[PBEsol] TiTaNbRh (No. 216): V/N = 15.7 Å3/atom